At the HSE06-D3(BJ)//r²SCAN+rVV10 with a ωB97M-V cluster correction level, the etch step (*Ge)3Ge(OH) + H2O(g) + NH3(g) → (*Ge)2Ge(OH)2 + *GeH + NH3(g) (H2O breaking the Ge-Ge back bond, with NH3 as the proton's relay) on H-Ge(111) surface with each top Ge atom singly terminated (1.25 nm² cell) (remark: r2SCAN+rVV10 missed its lab check on barriers) shows an activation barrier (from the adsorbed state) of 2.71 eV, a transition-state energy (relative to the separated reactants) of 1.89 eV and a reverse barrier (from the adsorbed products) of 1.35 eV. At the ωB97M-V//r²SCAN+rVV10 level, the reaction C2H4(g) → C2H4* (addition to dangling bonds; one C atom bonds to the bare site) at a bare Si atom on otherwise H-covered 3C-SiC(001)-2×1 (a neighbouring Si bears H, 1.52 nm² cell) (remark: r2SCAN+rVV10 missed its lab check on barriers) shows an activation barrier (from the adsorbed state) of 0.11 eV, a transition-state energy (relative to the separated reactants) of -0.14 eV, a reverse barrier of 0.75 eV and an overall barrier (largest rise from any state to a later one) of 0.11 eV. According to HSE06-D3(BJ)//r²SCAN+rVV10 with a CCSD(T) cluster correction, the etch step (*O)2SiF2 + HF(g) + NH3(g) → (*O)SiF3 + *OH + NH3(g) (HF breaking the Si-O back bond, with NH3 as the proton's relay; once the site has reacted with 1 HF) on α-SiO2 (quartz) (10-10) with 7.6 vicinal Si–OH per nm² (1.31 nm² cell) (remark: r2SCAN+rVV10 missed its lab check on barriers; a lower path may exist; a proton is already shared or passed in the adsorbed state) has an activation barrier (from the adsorbed state) of 1.10 eV. According to r²SCAN+rVV10, the reaction AsH3(g) + CH3* → AsH2* + CH4(g) (exchange with a surface group; the molecule's H atom bonds to the surface group's C atom, and the rest of the molecule stays on the surface) at a surface Ga atom on otherwise clean GaAs(110) surface (a neighbouring As bears H, 1.35 nm² cell) (remark: not checked against measurements) has an activation barrier (from the adsorbed state) of 1.02 eV, a transition-state energy (relative to the separated reactants) of 0.31 eV and a reverse barrier (from the adsorbed products) of 1.44 eV. According to RPBE//r²SCAN+rVV10, the ligand transfer F* + SiCl2(CH3)2 → Cl* + SiFCl(CH3)2, which hands Cl to a top Si atom (originally bonded to 3 N and 1 F) on β-Si3N4(0001) with 6.0 F and 6.0 NH per nm² (1.50 nm² cell) (remark: r2SCAN+rVV10 missed its lab check on barriers) has an activation barrier (from the adsorbed state) of 2.79 eV, a transition-state energy (relative to the separated reactants) of 3.03 eV, a reverse barrier (from the adsorbed products) of 2.43 eV and an overall barrier (largest rise from any state to a later one, desorption included) of 3.03 eV. According to r²SCAN+rVV10, the ligand transfer F* + SiCl(CH3)3 → Cl* + SiF(CH3)3, which hands Cl to a top Hf atom (originally bonded to 6 F) on HfF4 in amorphous form (1.39 nm² cell) (remark: this method missed its lab check on barriers; one site of one small amorphous model) has an activation barrier (from the adsorbed state) of 0.62 eV, a transition-state energy (relative to the separated reactants) of -0.23 eV, a reverse barrier (from the adsorbed products) of 0.97 eV and an overall barrier (largest rise from any state to a later one, desorption included) of 0.99 eV. According to r²SCAN+rVV10, the etch step Cl2(g) → Cl (on the site's neighbour Si and the site's own Sn) + Cl (on the site's own Sn), with the surface's Si-Sn (the named bond) parted (the first reaction of Cl2 near the Sn-Si back bond of (*Si)2SnCl2; once the site has reacted with 1 Cl2; Sn in place of the reacting Si atom) on Cl-terminated Si(100)-(2×1) (one Cl per dimer atom) (1.18 nm² cell) (remark: this method missed its lab check on barriers; a higher saddle may lie on the way; another bond may react more easily; includes the strain of a crowded layer) has an activation barrier (from the adsorbed state) of 0.93 eV, a transition-state energy (relative to the separated reactants) of 0.67 eV, a reverse barrier of 2.90 eV and an overall barrier (largest rise from any state to a later one) of 0.93 eV. According to r²SCAN+rVV10, the etch step H(g) → H (on its neighbour Si), with the surface's Si-Si parted (the first reaction of H• near the Si-Si back bond of (*Ge)(*GeCl)(*Si)SiCl) on Si0.5Ge0.5(100)-(2×1), with one Cl on each dimer atom (1.22 nm² cell) (remark: this method missed its lab check on barriers; a lower path may exist; another bond may react more easily; one random arrangement of the alloy; semilocal DFT tends to lower or remove radicals' barriers; the saddle may be that of another motion) has an activation barrier (from the adsorbed state) of 0.02 eV, a transition-state energy (relative to the separated reactants) of -0.05 eV, a reverse barrier of 0.97 eV and an overall barrier (largest rise from any state to a later one) of 0.02 eV.